r2SCANh predicts that GaHg2CuTe3S (Cm, no. 8) (remark: doubtful: it includes the strain energy of another functional's geometry) has a mixing energy relative to CuHg2GaS4 and CuHg2GaTe4 in the I-42m structure of 20.86 meV atom⁻¹.